Relaxed structures from a DFT study of these cases:
- B on Si's site with added H near the interface of Si4O5N2 on Si(001)
- B on Si's site near the interface of Si4O5N2 on Si(001)

They can include metastable forms and reference structures, such as a clean host or a free molecule. Learned potentials proposed many of the starting structures, and made any amorphous part.

A periodic cell (BH7N22O54Si153, charge +1, net moment 1 μB), relaxed in r2SCAN:
237
Lattice="11.5491 0 0 0 11.5491 0 -0.5436 -0.5228 28.8671" pbc="T T T"
O 10.917 7.299 0.164
O 3.308 11.33 0.319
O 0.399 11.356 0.297
Si 10.305 11.423 0.493
Si 2.202 3.561 0.649
Si 9.303 3.848 0.568
O 5.154 6.03 0.589
Si 4.949 11.255 0.622
Si 4.574 7.54 0.651
Si 5.205 3.287 0.825
Si 9.471 7.452 1.002
Si 2.272 7.597 1.007
Si 1.849 11.357 1.115
Si 9.56 1.793 1.807
O 5.547 8.075 1.846
Si 5.473 5.242 2.034
Si 1.79 5.533 2.009
Si 9.551 9.586 1.954
Si 5.486 1.46 2.134
Si 1.837 1.832 2.228
Si 9.377 5.521 2.226
Si 5.531 9.669 2.286
Si 1.817 9.43 2.375
Si 7.583 1.727 3.259
Si 11.351 1.865 3.406
Si 7.388 5.614 3.412
Si 11.403 5.566 3.418
Si 7.615 9.662 3.385
Si 3.643 5.568 3.494
Si 11.335 9.465 3.509
Si 3.695 1.731 3.625
Si 3.684 9.576 3.738
Si 7.491 3.658 4.726
Si 7.493 7.619 4.697
Si 7.577 -0.056 4.816
Si 11.374 3.712 4.85
Si 11.35 7.505 4.803
Si 11.354 11.458 4.782
Si 3.69 3.696 4.904
Si 3.691 7.519 4.864
Si 3.634 -0.091 5.051
Si 9.402 7.54 6.126
Si 5.651 -0.11 6.22
Si 9.467 -0.093 6.195
Si 1.738 3.694 6.228
Si 5.633 3.686 6.201
Si 9.409 3.712 6.152
Si 1.728 7.543 6.177
Si 5.632 7.563 6.173
Si 1.659 -0.101 6.252
Si 5.637 5.636 7.542
Si 9.41 5.638 7.532
Si 1.698 9.483 7.527
Si 5.606 9.487 7.54
Si 9.434 9.483 7.5
Si 1.713 1.798 7.609
Si 5.612 1.789 7.585
Si 9.442 1.815 7.569
Si 1.735 5.639 7.569
Si 3.669 1.777 8.917
Si 7.518 1.796 8.939
Si 3.687 5.646 8.907
Si 7.522 5.637 8.936
Si 11.345 5.645 8.917
Si 3.638 9.507 8.86
Si 7.525 9.488 8.896
Si 11.346 9.497 8.894
Si 11.354 1.802 8.956
Si 3.648 7.608 10.245
Si 3.651 -0.152 10.264
Si -0.188 -0.146 10.296
Si 7.506 -0.144 10.273
Si -0.186 3.719 10.297
Si 3.674 3.7 10.264
Si 7.5 3.713 10.296
Si -0.189 7.599 10.263
Si 7.509 7.577 10.272
Si 5.566 -0.148 11.625
Si 9.422 -0.131 11.636
Si 1.761 3.686 11.641
Si 9.429 3.665 11.626
Si 1.733 7.581 11.645
Si 9.443 7.608 11.613
Si 5.563 7.656 11.61
Si 1.756 -0.149 11.665
Si 5.569 3.723 11.658
Si 9.457 5.635 12.866
Si 5.469 5.729 12.915
Si 1.743 1.772 13.044
Si 5.574 1.756 12.989
Si 9.418 1.758 13.035
Si 1.74 5.622 12.973
Si 9.387 9.519 13.015
Si 1.804 9.487 13.06
Si 5.622 9.54 13.069
Si 7.483 5.798 14.058
Si -0.212 5.442 14.276
Si -0.204 9.516 14.301
Si -0.203 1.705 14.4
Si 7.469 1.742 14.383
Si 3.691 1.822 14.392
Si 3.601 5.74 14.416
Si 3.738 9.517 14.487
Si 7.536 9.646 14.507
Si 7.299 3.879 15.293
Si 11.196 7.467 15.38
Si 7.48 7.575 15.597
Si 3.637 3.779 15.736
Si -0.193 -0.226 15.807
Si 3.752 -0.068 15.807
Si 11.214 3.579 15.815
Si 3.727 7.618 15.951
Si 7.618 -0.001 16.056
H 1.084 7.383 16.106
Si 9.026 3.867 16.759
Si 5.609 4.458 16.834
Si 9.414 7.104 16.819
H 1.738 1.751 16.996
Si 1.716 3.286 17
Si 5.756 6.822 16.995
B 1.989 7.812 17
Si 1.779 11.191 17.003
Si 5.586 -0.034 17.32
N 9.275 5.439 17.414
Si 9.673 -0.049 17.48
O 8.289 2.764 17.79
O 1.443 7.879 18.191
O 5.376 10.107 18.205
N 5.649 1.346 18.444
O 6.035 3.96 18.371
N 9.806 7.629 18.432
O 10.234 1.114 18.526
O 6.303 6.974 18.532
O 9.488 10.219 18.462
Si 6.894 2.601 18.63
O 1.967 3.683 18.573
Si 9.716 5.992 18.958
Si 1.858 -0.09 19.354
Si 9.4 8.931 19.442
O 11.136 5.402 19.452
N 3.57 -0.118 19.61
O 3.445 8.651 19.572
Si 4.453 9.934 19.556
Si 1.845 8.375 19.724
Si 4.548 1.306 19.816
N 1.055 1.444 19.913
Si 7.153 7.053 19.917
Si 10.87 1.3 20.028
N 7.814 8.658 20.024
O 7.409 2.318 20.125
Si 1.931 3 20.059
N 8.498 5.915 20.13
N 1.202 9.963 20.081
N 3.488 2.498 20.599
O 1.362 7.07 20.615
O 7.578 -0.306 20.804
Si 0.447 5.665 20.808
O 10.386 9.011 20.779
O 5.431 9.703 20.816
O 10.611 -0.029 20.897
O 10.17 2.485 20.891
O 1.329 4.263 20.979
H 6.151 6.825 20.957
Si 7.036 9.742 21.083
Si -0.094 10.181 21.207
Si 7.066 1.176 21.25
N 5.383 1.139 21.359
Si 9.029 5.641 21.742
N 10.768 5.866 22.026
H 2.929 0.486 22.102
Si 3.897 1.587 22.102
O 8.645 4.146 22.218
Si 9.278 2.664 22.266
O 8.024 1.641 22.463
O 8.109 6.698 22.551
O 7.337 9.271 22.612
O 0.549 10.384 22.684
Si 7.242 7.815 23.329
O 5.653 7.434 23.366
O 10.21 2.446 23.555
O 3.958 2.042 23.661
Si 10.975 6.164 23.722
H 1.221 4.679 23.769
O 10.818 7.75 24.064
Si 1.021 10.896 24.185
H 7.085 4.373 24.338
N 0.874 5.461 24.31
O 3.238 8.096 24.334
O 2.53 -0.069 24.38
O 9.652 5.539 24.446
O 0.074 0.565 24.644
Si 4.717 7.515 24.689
Si 3.593 1.037 24.936
Si 10.499 1.677 24.947
N 7.849 7.748 24.926
N 0.888 9.486 25.132
N 7.117 4.952 25.165
Si 8.394 6.082 25.322
Si 10.913 8.758 25.343
O 4.93 0.272 25.428
O 4.609 6.028 25.366
O 9.8 9.922 25.422
Si 2.209 8.505 25.545
O 9.213 0.928 25.586
N 5.389 8.62 25.823
O 10.997 2.802 25.979
Si 1.359 5.552 25.969
Si 7.07 8.833 26.039
N 7.283 10.555 26.023
O 3.036 1.95 26.146
Si 5.74 5.145 26.164
O 1.819 7.08 26.213
Si 8.91 11.023 26.235
O 2.486 4.471 26.392
Si 5.947 -0.078 26.662
O 10.883 7.915 26.716
O 2.971 9.385 26.654
N 5.105 3.673 26.791
N 8.879 6.15 26.945
Si 3.411 3.291 27.018
N 0.016 5.262 27.014
Si 4.465 9.105 27.174
O 6.505 1.301 27.307
Si -0.387 3.623 27.355
O 6.299 6.038 27.411
Si 10.466 6.514 27.429
O 7.467 8.382 27.555
O 9.237 11.024 27.826
Si 6.09 2.757 27.927
Si 7.632 6.794 27.947
N 5.11 10.542 27.885
O 0.736 2.829 28.191
O 4.386 7.893 28.223
O 9.907 3.606 28.339
O 7.444 3.457 28.468
H 1.209 7.328 28.521
N 3.199 2.993 28.733

A periodic cell (BH7N22O54Si153, charge +2), relaxed in r2SCAN:
237
Lattice="11.5491 0 0 0 11.5491 0 -0.5436 -0.5228 28.8671" pbc="T T T"
O 10.917 7.294 0.157
O 0.402 11.35 0.299
O 3.309 11.323 0.321
Si 10.308 11.418 0.496
Si 9.304 3.843 0.568
O 5.16 6.024 0.592
Si 4.95 11.25 0.627
Si 2.201 3.557 0.657
Si 4.578 7.534 0.653
Si 5.202 3.283 0.829
Si 9.474 7.445 1
Si 2.276 7.59 1.012
Si 1.852 11.351 1.119
Si 9.562 1.787 1.809
O 5.551 8.071 1.846
Si 5.476 5.236 2.037
Si 1.792 5.527 2.018
Si 9.552 9.58 1.956
Si 5.486 1.455 2.138
Si 1.839 1.825 2.235
Si 9.381 5.515 2.227
Si 5.533 9.663 2.29
Si 1.819 9.423 2.38
Si 7.584 1.72 3.263
Si 11.351 1.858 3.412
Si 7.391 5.605 3.415
Si 11.404 5.558 3.426
Si 7.617 9.653 3.388
Si 3.647 5.56 3.502
Si 11.336 9.457 3.513
Si 3.697 1.723 3.634
Si 3.687 9.569 3.744
Si 7.492 3.65 4.732
Si 7.494 7.61 4.7
Si 7.578 -0.066 4.82
Si 11.35 7.498 4.808
Si 11.354 11.449 4.788
Si 3.693 3.687 4.914
Si 11.372 3.703 4.859
Si 3.692 7.511 4.87
Si 3.638 11.449 5.06
Si 9.4 7.531 6.131
Si 9.466 -0.104 6.201
Si 1.738 3.685 6.236
Si 5.638 3.675 6.214
Si 9.405 3.703 6.163
Si 1.729 7.534 6.182
Si 5.634 7.554 6.179
Si 5.657 11.428 6.23
Si 1.66 -0.111 6.259
Si 9.406 5.633 7.54
Si 1.698 9.473 7.534
Si 9.432 9.471 7.508
Si 1.712 1.788 7.618
Si 5.621 1.776 7.599
Si 9.436 1.801 7.578
Si 1.735 5.631 7.575
Si 5.64 5.628 7.551
Si 5.609 9.475 7.551
Si 3.672 1.763 8.923
Si 3.688 5.638 8.912
Si 11.342 5.638 8.921
Si 3.639 9.493 8.867
Si 7.527 9.472 8.912
Si 11.344 9.482 8.899
Si 7.522 1.778 8.966
Si 11.347 1.788 8.961
Si 7.521 5.635 8.953
Si 3.649 -0.166 10.272
Si 7.507 -0.171 10.303
Si 11.353 -0.161 10.3
Si -0.195 3.709 10.294
Si 3.678 3.689 10.265
Si 7.507 3.711 10.309
Si -0.191 7.588 10.274
Si 3.647 7.597 10.255
Si 7.512 7.571 10.304
Si 5.554 -0.177 11.647
Si 1.754 3.667 11.625
Si 9.434 3.681 11.646
Si 9.454 7.601 11.644
Si 5.553 7.651 11.634
Si 1.746 -0.171 11.663
Si 9.43 -0.163 11.665
Si 5.574 3.718 11.663
Si 1.732 7.564 11.652
Si 9.487 5.638 12.915
Si 5.477 5.717 12.932
Si 5.578 1.745 12.981
Si 1.731 1.757 13.029
Si 9.403 1.756 13.022
Si 1.741 5.588 12.961
Si 1.786 9.473 13.066
Si 5.59 9.524 13.121
Si 9.414 9.497 13.073
Si 7.492 5.809 14.077
Si -0.169 5.473 14.319
Si -0.222 1.685 14.377
Si 7.468 1.739 14.383
Si 3.685 1.786 14.363
Si 3.59 5.709 14.405
Si -0.173 9.423 14.37
Si 3.676 9.454 14.531
Si 7.532 9.638 14.524
Si 7.285 3.877 15.289
Si -0.04 7.416 15.599
Si 7.443 7.583 15.638
Si 3.662 3.733 15.719
Si -0.218 -0.234 15.794
Si 3.745 -0.082 15.798
Si 11.188 3.555 15.796
Si 3.541 7.527 15.991
Si 7.613 0.001 16.057
Si 9.461 7.072 16.701
Si 9.007 3.861 16.754
Si 5.604 4.456 16.84
B 1.612 7.646 16.838
Si 1.74 0.084 16.998
H 1.694 1.715 16.981
Si 1.705 3.385 16.966
Si 5.665 6.825 17.001
Si 5.584 -0.016 17.306
N 9.26 5.455 17.406
Si 9.666 -0.043 17.482
O 8.296 2.776 17.812
O 1.283 8.018 18.103
O 5.38 10.121 18.184
H 10.954 7.826 18.339
N 5.641 1.355 18.439
O 6.038 3.967 18.38
O 10.239 1.104 18.541
O 1.968 3.626 18.55
O 6.242 6.957 18.541
N 9.947 7.642 18.462
O 9.509 10.199 18.459
Si 6.889 2.603 18.634
Si 9.707 5.926 18.952
Si 1.851 -0.045 19.376
O 11.142 5.38 19.427
O 3.409 8.663 19.449
Si 9.37 8.977 19.499
Si 4.436 9.933 19.511
N 3.563 -0.115 19.598
Si 1.813 8.411 19.629
Si 4.55 1.306 19.817
Si 7.107 7.025 19.909
Si 10.858 1.312 20.048
N 1.045 1.466 19.954
N 7.792 8.633 19.99
N 1.18 9.995 20.038
O 7.404 2.306 20.125
Si 1.938 3.003 20.073
N 8.495 5.929 20.106
O 1.335 7.095 20.514
N 3.494 2.499 20.599
O 7.553 -0.328 20.775
Si 0.451 5.682 20.79
O 10.384 9.028 20.794
O 5.399 9.658 20.775
O 10.598 -0.019 20.915
O 10.159 2.502 20.893
O 1.351 4.295 20.95
H 6.134 6.798 20.971
Si 6.997 9.726 21.061
Si 7.061 1.161 21.246
Si -0.082 10.205 21.214
N 5.379 1.122 21.356
Si 9.028 5.653 21.741
N 10.771 5.883 22.002
H 2.923 0.489 22.098
Si 3.9 1.581 22.111
O 8.63 4.156 22.19
Si 9.264 2.673 22.271
O 8.025 1.627 22.452
O 8.1 6.722 22.511
O 7.314 9.263 22.58
O 0.589 10.385 22.669
Si 7.229 7.816 23.325
O 5.645 7.431 23.359
O 10.19 2.468 23.561
O 3.968 2.039 23.662
Si 10.977 6.173 23.715
H 1.152 4.621 23.798
O 10.828 7.757 24.053
Si 1.03 10.902 24.187
H 7.078 4.367 24.334
N 0.868 5.455 24.298
O 3.237 8.099 24.327
O 2.536 -0.061 24.379
O 9.633 5.549 24.401
O 0.066 0.571 24.604
Si 4.713 7.512 24.69
Si 3.6 1.039 24.946
Si 10.497 1.68 24.946
N 7.849 7.751 24.911
N 0.889 9.492 25.127
N 7.112 4.955 25.154
Si 8.389 6.082 25.313
Si 10.915 8.762 25.341
O 4.934 0.271 25.43
O 4.605 6.025 25.363
O 9.8 9.924 25.414
Si 2.21 8.507 25.541
O 9.217 0.926 25.585
N 5.389 8.617 25.82
O 11.012 2.797 25.975
Si 1.356 5.548 25.964
Si 7.07 8.833 26.037
N 7.284 10.554 26.021
O 3.035 1.952 26.147
Si 5.736 5.142 26.162
O 1.81 7.079 26.194
Si 8.911 11.021 26.237
O 2.484 4.468 26.385
Si 5.949 -0.081 26.669
O 10.885 7.912 26.707
O 2.972 9.38 26.652
N 5.104 3.671 26.792
N 8.882 6.148 26.93
Si 3.41 3.293 27.023
N 0.014 5.256 27.007
Si 4.466 9.1 27.177
O 6.507 1.3 27.309
Si -0.385 3.618 27.356
O 6.302 6.037 27.403
Si 10.468 6.511 27.423
O 7.476 8.377 27.546
O 9.243 11.019 27.826
Si 6.088 2.755 27.932
Si 7.637 6.788 27.942
N 5.112 10.537 27.886
O 0.734 2.828 28.198
O 4.386 7.885 28.22
O 9.898 3.598 28.325
O 7.439 3.458 28.475
H 1.212 7.315 28.525
N 3.197 2.994 28.736

A periodic cell (BH7N22O54Si153, charge +2), relaxed in r2SCAN:
237
Lattice="11.5491 0 0 0 11.5491 0 -0.5436 -0.5228 28.8671" pbc="T T T"
O 10.918 7.295 0.154
O 0.404 11.35 0.298
O 3.309 11.322 0.321
Si 10.31 11.415 0.498
Si 9.301 3.839 0.56
O 5.158 6.025 0.588
Si 4.949 11.252 0.628
Si 2.197 3.558 0.661
Si 4.575 7.534 0.652
Si 5.195 3.282 0.827
Si 9.476 7.445 1.003
Si 2.275 7.588 1.012
Si 1.852 11.35 1.12
Si 9.564 1.787 1.806
O 5.555 8.072 1.84
Si 5.476 5.236 2.032
Si 1.795 5.527 2.021
Si 9.556 9.579 1.957
Si 5.486 1.457 2.137
Si 1.841 1.824 2.237
Si 9.387 5.511 2.221
Si 5.537 9.662 2.287
Si 1.821 9.422 2.379
Si 7.586 1.719 3.259
Si 11.353 1.857 3.41
Si 7.396 5.602 3.408
Si 11.407 5.556 3.425
Si 7.62 9.651 3.386
Si 3.652 5.559 3.501
Si 11.34 9.455 3.513
Si 3.7 1.722 3.635
Si 3.691 9.567 3.741
Si 7.497 3.649 4.728
Si 7.5 7.607 4.695
Si 7.583 -0.067 4.816
Si 11.355 7.496 4.806
Si 11.36 11.448 4.785
Si 3.699 3.687 4.913
Si 11.377 3.701 4.857
Si 3.698 7.511 4.869
Si 3.643 11.447 5.059
Si 9.406 7.529 6.128
Si 9.472 -0.106 6.196
Si 1.744 3.683 6.233
Si 5.645 3.674 6.21
Si 9.411 3.702 6.159
Si 1.734 7.532 6.179
Si 5.642 7.552 6.175
Si 5.663 11.427 6.227
Si 1.665 -0.112 6.256
Si 5.648 5.627 7.547
Si 9.414 5.631 7.536
Si 1.705 9.471 7.53
Si 5.619 9.473 7.546
Si 9.44 9.47 7.504
Si 1.719 1.786 7.614
Si 5.631 1.774 7.595
Si 9.445 1.799 7.571
Si 1.741 5.63 7.573
Si 3.681 1.761 8.916
Si 3.696 5.636 8.907
Si 7.53 5.634 8.949
Si 11.349 5.637 8.919
Si 3.647 9.491 8.86
Si 7.537 9.471 8.907
Si 11.351 9.481 8.897
Si 7.534 1.776 8.959
Si 11.354 1.787 8.956
Si 3.657 7.595 10.249
Si -0.188 -0.161 10.296
Si 3.66 -0.169 10.263
Si 7.521 -0.172 10.296
Si -0.187 3.707 10.291
Si 3.688 3.686 10.257
Si 7.523 3.707 10.301
Si -0.184 7.587 10.272
Si 7.525 7.57 10.299
Si 5.567 -0.178 11.635
Si 1.765 3.666 11.616
Si 5.588 3.712 11.648
Si 9.445 3.684 11.647
Si 1.742 7.562 11.645
Si 5.565 7.648 11.624
Si 9.463 7.6 11.646
Si 1.758 -0.171 11.654
Si 9.441 -0.167 11.665
Si 9.499 5.64 12.922
Si 5.507 5.708 12.911
Si 5.589 1.742 12.971
Si 1.742 1.755 13.022
Si 9.413 1.755 13.018
Si 1.747 5.585 12.952
Si 1.793 9.475 13.055
Si 5.613 9.524 13.106
Si 9.427 9.495 13.078
Si 7.503 5.814 14.083
Si -0.151 5.488 14.322
Si -0.209 1.686 14.37
Si 7.473 1.739 14.376
Si 3.697 1.792 14.358
Si 3.619 5.691 14.366
Si -0.155 9.412 14.373
Si 3.696 9.456 14.501
Si 7.54 9.625 14.528
Si 7.3 3.874 15.283
Si -0.02 7.418 15.624
Si 3.681 3.741 15.718
Si 7.511 7.574 15.656
Si -0.221 -0.235 15.785
Si 3.752 -0.087 15.784
Si 11.194 3.557 15.782
Si 3.594 7.51 15.926
Si 7.624 0.001 16.047
Si 9.02 3.868 16.753
Si 5.628 4.471 16.836
Si 9.52 7.114 16.788
B 1.682 7.648 16.774
Si 1.709 3.401 16.949
Si 1.742 0.096 16.974
H 1.711 1.723 16.969
Si 5.704 6.844 16.993
Si 5.59 0.008 17.287
N 9.264 5.443 17.389
Si 9.666 -0.049 17.483
O 8.296 2.776 17.807
O 1.459 8.072 18.045
O 5.376 10.142 18.203
N 5.631 1.371 18.436
O 6.04 3.981 18.385
O 10.236 1.11 18.536
O 1.964 3.634 18.54
N 9.82 7.611 18.451
O 9.496 10.214 18.465
Si 6.896 2.62 18.631
O 6.101 7.032 18.605
Si 9.659 5.975 18.941
Si 1.833 -0.026 19.345
O 11.067 5.34 19.44
Si 9.402 8.919 19.433
N 3.547 -0.099 19.616
H 3.995 7.812 19.638
Si 1.662 8.395 19.603
O 3.448 8.622 19.609
Si 4.506 10.048 19.562
Si 4.544 1.351 19.811
N 1.033 1.469 19.945
Si 7.105 7.062 19.914
Si 10.841 1.314 20.044
N 7.805 8.655 20.012
N 1.193 9.995 20.021
O 7.393 2.317 20.128
Si 1.917 3.01 20.059
N 8.434 5.904 20.109
O 1.299 7.069 20.476
N 3.475 2.516 20.595
O 7.551 -0.305 20.796
Si 0.381 5.648 20.775
O 10.405 9.012 20.765
O 5.425 9.673 20.812
O 10.602 -0.023 20.909
O 10.143 2.493 20.903
O 1.323 4.291 20.942
H 6.132 6.861 20.989
Si 7.051 9.736 21.089
Si -0.097 10.194 21.206
N 5.364 1.139 21.348
Si 7.051 1.18 21.254
Si 8.988 5.646 21.729
N 10.736 5.877 22.002
H 2.904 0.502 22.091
Si 3.883 1.591 22.109
O 8.611 4.152 22.209
Si 9.251 2.675 22.283
O 8.003 1.64 22.469
O 8.087 6.719 22.528
O 7.333 9.278 22.614
O 0.602 10.373 22.648
Si 7.229 7.819 23.34
O 5.639 7.45 23.36
O 10.183 2.467 23.566
O 3.957 2.041 23.66
Si 10.956 6.17 23.712
H 1.121 4.612 23.796
O 10.811 7.757 24.041
Si 1.028 10.894 24.174
H 7.077 4.357 24.345
N 0.854 5.457 24.288
O 3.233 8.102 24.323
O 2.532 -0.065 24.37
O 9.626 5.545 24.419
O 0.057 0.559 24.579
Si 4.709 7.519 24.694
Si 3.593 1.036 24.945
Si 10.499 1.673 24.945
N 7.84 7.747 24.926
N 0.881 9.486 25.115
N 7.103 4.952 25.16
Si 8.38 6.078 25.324
Si 10.905 8.757 25.333
O 4.931 0.271 25.424
O 4.602 6.029 25.36
O 9.794 9.922 25.411
Si 2.202 8.503 25.537
O 9.221 0.925 25.591
N 5.382 8.623 25.824
O 11.035 2.784 25.969
Si 1.345 5.544 25.956
Si 7.062 8.834 26.048
N 7.281 10.555 26.024
O 3.028 1.948 26.147
Si 5.728 5.144 26.165
O 1.804 7.073 26.185
Si 8.909 11.018 26.24
O 2.474 4.462 26.374
O 2.96 9.38 26.648
Si 5.944 -0.078 26.666
O 10.879 7.904 26.696
N 5.095 3.672 26.79
N 8.873 6.146 26.941
Si 3.401 3.292 27.021
N 0.006 5.251 27.002
Si 4.454 9.106 27.178
O 6.501 1.304 27.302
Si -0.388 3.611 27.351
O 6.294 6.041 27.404
Si 10.462 6.506 27.422
O 7.465 8.378 27.557
O 9.242 11.011 27.827
Si 6.08 2.756 27.931
N 5.103 10.542 27.883
Si 7.629 6.789 27.951
O 0.723 2.828 28.208
O 4.374 7.889 28.218
O 9.879 3.581 28.297
O 7.426 3.461 28.482
H 1.213 7.31 28.522
N 3.189 2.994 28.733

A periodic cell (BH7N22O54Si153, charge +2), relaxed in r2SCAN:
237
Lattice="11.5491 0 0 0 11.5491 0 -0.5436 -0.5228 28.8671" pbc="T T T"
O 10.909 7.296 0.153
O 0.4 11.35 0.294
O 3.302 11.318 0.317
Si 10.306 11.414 0.494
Si 9.293 3.834 0.554
O 5.144 6.021 0.585
Si 4.567 7.532 0.65
Si 4.943 11.249 0.627
Si 2.188 3.554 0.673
Si 5.183 3.275 0.832
Si 9.469 7.447 1.007
Si 2.269 7.585 1.016
Si 1.847 11.348 1.119
Si 9.56 1.784 1.804
O 5.559 8.071 1.825
Si 5.469 5.233 2.03
Si 1.792 5.525 2.027
Si 9.553 9.581 1.958
Si 5.483 1.451 2.14
Si 1.837 1.818 2.243
Si 9.387 5.507 2.216
Si 5.536 9.659 2.283
Si 1.817 9.422 2.38
Si 7.584 1.717 3.26
Si 11.348 1.854 3.413
Si 7.394 5.598 3.403
Si 11.403 5.555 3.428
Si 7.617 9.65 3.387
Si 3.651 5.558 3.504
Si 11.337 9.455 3.515
Si 3.697 1.718 3.639
Si 3.691 9.564 3.738
Si 7.496 3.649 4.728
Si 7.499 7.604 4.693
Si 7.582 -0.069 4.818
Si 11.353 7.496 4.808
Si 11.357 11.447 4.789
Si 3.699 3.685 4.915
Si 11.374 3.7 4.859
Si 3.698 7.51 4.87
Si 3.644 11.442 5.06
Si 9.404 7.529 6.129
Si 9.47 -0.106 6.201
Si 1.744 3.683 6.234
Si 5.646 3.674 6.213
Si 9.409 3.702 6.162
Si 1.734 7.533 6.18
Si 5.643 7.552 6.175
Si 5.663 11.426 6.229
Si 1.665 -0.114 6.256
Si 5.65 5.628 7.549
Si 9.415 5.632 7.538
Si 1.706 9.471 7.531
Si 5.621 9.473 7.548
Si 9.44 9.47 7.508
Si 1.721 1.785 7.614
Si 5.632 1.774 7.597
Si 9.444 1.8 7.576
Si 1.743 5.631 7.572
Si 3.682 1.762 8.917
Si 3.697 5.639 8.908
Si 11.352 5.639 8.919
Si 3.65 9.492 8.862
Si 7.538 9.472 8.912
Si 11.354 9.482 8.898
Si 7.533 1.778 8.966
Si 11.358 1.788 8.956
Si 7.531 5.637 8.951
Si -0.182 -0.159 10.297
Si 3.664 -0.166 10.265
Si 7.522 -0.171 10.303
Si -0.18 3.71 10.289
Si 3.689 3.689 10.257
Si 7.523 3.712 10.305
Si -0.178 7.589 10.274
Si 3.66 7.598 10.252
Si 7.526 7.572 10.304
Si 5.567 -0.175 11.644
Si 1.769 3.672 11.62
Si 9.452 3.686 11.642
Si 9.469 7.603 11.646
Si 5.566 7.652 11.63
Si 1.764 -0.169 11.656
Si 9.448 -0.163 11.665
Si 5.585 3.719 11.651
Si 1.748 7.566 11.651
Si 9.506 5.64 12.915
Si 5.497 5.713 12.92
Si 1.75 1.759 13.021
Si 5.595 1.751 12.973
Si 9.421 1.76 13.016
Si 1.755 5.59 12.96
Si 1.803 9.48 13.062
Si 5.612 9.526 13.116
Si 9.437 9.499 13.078
Si 7.506 5.81 14.066
Si -0.148 5.495 14.322
Si -0.2 1.69 14.368
Si 7.484 1.749 14.374
Si 3.704 1.801 14.359
Si 3.612 5.711 14.393
Si -0.146 9.418 14.377
Si 3.696 9.457 14.522
Si 7.549 9.632 14.522
Si 7.314 3.882 15.287
Si -0.026 7.424 15.629
Si 7.5 7.571 15.625
Si 3.692 3.746 15.725
Si -0.206 -0.226 15.788
Si 3.776 -0.074 15.787
Si 11.208 3.563 15.779
Si 7.637 0.011 16.04
Si 3.572 7.527 15.978
Si 9.04 3.875 16.753
Si 5.639 4.475 16.84
Si 9.503 7.122 16.768
B 1.645 7.597 16.835
Si 1.764 0.111 16.963
H 1.726 1.741 16.972
Si 1.719 3.412 16.954
Si 5.708 6.847 16.98
Si 5.616 0.01 17.297
N 9.303 5.446 17.395
Si 9.675 -0.031 17.479
O 8.322 2.785 17.81
O 1.359 7.869 18.145
O 5.418 10.155 18.194
N 5.665 1.381 18.436
O 6.066 3.989 18.387
N 9.784 7.642 18.427
O 10.255 1.125 18.535
O 6.252 7.001 18.531
O 9.483 10.246 18.475
Si 6.921 2.626 18.635
O 1.952 3.654 18.554
Si 9.675 6.018 18.933
Si 1.874 -0.005 19.331
O 11.137 5.453 19.432
Si 9.387 8.942 19.427
Si 1.847 8.514 19.533
O 3.443 8.712 19.461
Si 4.481 9.985 19.519
N 3.58 -0.08 19.59
Si 4.573 1.339 19.805
N 1.049 1.471 19.944
Si 7.124 7.067 19.896
Si 10.857 1.324 20.041
Si 1.947 2.981 20.049
N 7.809 8.661 20.032
N 1.183 10.033 19.98
O 7.428 2.315 20.13
N 8.472 5.913 20.115
N 3.5 2.52 20.591
O 1.446 7.141 20.657
O 10.417 9.015 20.746
O 7.566 -0.312 20.805
Si 0.32 5.512 20.843
O 5.412 9.699 20.8
O 10.606 -0.002 20.921
O 10.176 2.518 20.906
O 1.322 4.243 20.979
H 6.139 6.834 20.951
Si 7.02 9.739 21.086
Si 7.072 1.174 21.25
Si -0.092 10.205 21.17
N 5.389 1.155 21.351
H 1.936 7.256 21.492
Si 8.955 5.635 21.735
N 10.72 5.832 22.039
H 2.928 0.496 22.078
Si 3.903 1.589 22.101
O 8.598 4.141 22.212
Si 9.261 2.671 22.279
O 8.031 1.624 22.467
O 8.079 6.71 22.543
O 7.3 9.272 22.616
O 0.622 10.343 22.617
Si 7.208 7.817 23.337
O 5.623 7.423 23.362
O 10.194 2.488 23.569
O 3.952 2.039 23.657
Si 10.933 6.139 23.753
H 1 4.51 23.884
O 10.811 7.731 24.042
Si 1.024 10.882 24.144
N 0.848 5.428 24.29
O 3.216 8.084 24.305
O 2.523 -0.071 24.361
H 7.058 4.343 24.361
O 9.602 5.522 24.444
O 0.042 0.543 24.536
Si 4.697 7.508 24.695
Si 3.584 1.033 24.937
Si 10.504 1.665 24.934
N 7.823 7.743 24.926
N 0.87 9.476 25.093
N 7.079 4.95 25.169
Si 8.352 6.075 25.335
Si 10.895 8.75 25.328
O 4.921 0.269 25.422
O 4.578 6.026 25.374
O 9.783 9.912 25.402
Si 2.189 8.498 25.525
O 9.225 0.919 25.584
N 5.366 8.623 25.816
O -0.486 2.763 25.963
Si 1.336 5.534 25.968
Si 7.048 8.834 26.046
N 7.272 10.554 26.02
O 3.015 1.943 26.14
Si 5.707 5.14 26.177
O 1.787 7.067 26.168
Si 8.902 11.014 26.234
O 2.46 4.455 26.388
O 2.948 9.375 26.633
Si 5.935 -0.08 26.664
O 10.87 7.895 26.689
N 5.079 3.666 26.797
N 8.854 6.149 26.948
Si 3.388 3.279 27.028
N -0.012 5.242 27.001
Si 4.44 9.104 27.173
O 6.494 1.302 27.301
Si -0.398 3.596 27.348
O 6.278 6.042 27.41
Si 10.446 6.502 27.423
O 7.444 8.379 27.557
O 9.241 11.005 27.819
Si 6.066 2.75 27.938
N 5.091 10.539 27.877
Si 7.612 6.792 27.961
O 0.705 2.828 28.225
O 4.353 7.884 28.209
O 9.848 3.554 28.261
O 7.405 3.462 28.495
H 1.208 7.301 28.524
N 3.176 2.981 28.737
